α-cristobalite SiO2(101) with 4.9 single silanols per nm², band of the Si-O stretch of OH bonded to Hf and Si (one mode per cell) at the reacting site before the step O-HfCl3* + H2S → O-HfCl2(SH)* + HCl (earlier: HfCl4 binds at O-H and loses Cl as HCl), 1.6 nm² cell by rev-vdW-DF2 (remark: such values missed their lab check in r2SCAN+rVV10; less sure, as it couples to atoms that were held) -> ν̃_harm 800 cm^-1